bare Ru(0001), C atom (in C8H20N2Si; bonded to 2 H, N and C; one of 4 alike) of reacted SiH2(NEt2)2 (split into C8H20N2Si (on Ru) and 2 × H (on Ru)), coverage 0.63 per nm² by r²SCAN on r²SCAN+rVV10 geometries (remark: other products may be lower) -> Bader atomic charge q(C) in the electronic ground state 0.38 e, Q_Bader of C (final state, incl. core-hole charge) -0.73 e, screening electrons gained by the adsorbate with the core hole (Bader count, which overstates charge transfer) 0.51, range (max − min) of C 1s shifts over like atoms in the initial-state approximation 0.22 eV
α-cristobalite SiO2(101) with 4.9 single silanols per nm², C atom (in C10H24N3W; bonded to 3 H and C; one of 6 alike) of the adsorbed product of the step O-H* + W(NtBu)2(NMe2)2 → O-W(NtBu)2(NMe2)* + HNMe2, coverage 0.61 per nm² by r²SCAN on r²SCAN+rVV10 geometries (remark: the product may have lower forms) -> Bader atomic charge q(C) in the electronic ground state 0.01 e, Q_Bader of C (final state, incl. core-hole charge) -1.11 e, screening electrons gained by the adsorbate with the core hole (Bader count, which overstates charge transfer) 0.07, range (max − min) of C 1s shifts over like atoms in the initial-state approximation 0.30 eV
Si(100)-(2×1):H with H–Si–Si–H dimers, C atom (in C4F5; bonded to 2 C, and to Si of the surface) of reacted hexafluorobutadiene (split into C4F5 (on Si) and F (on Si)), at a coverage of 0.85/nm² by r²SCAN on r²SCAN+rVV10 geometries (remark: other products may be lower) -> Bader atomic charge q(C) in the electronic ground state -0.24 e, Q_Bader of C (final state, incl. core-hole charge) -1.36 e, screening electrons gained by the adsorbate with the core hole (Bader count, which overstates charge transfer) 0.27
half-monolayer (2×1) phase of O in triply coordinated sites on Mo(110), C atom (bonded to 2 F and C, and to Mo of the surface; one of 2 alike) of intact adsorbed hexafluorobutadiene, at a coverage of 0.89/nm² by r²SCAN on r²SCAN+rVV10 geometries (remark: a bond of the surface opens) -> Bader atomic charge q(C) in the electronic ground state 0.81 e, Q_Bader of C (final state, incl. core-hole charge) 0.11 e, screening electrons gained by the adsorbate with the core hole (Bader count, which overstates charge transfer) 0.69, range (max − min) of C 1s shifts over like atoms in the initial-state approximation 0.14 eV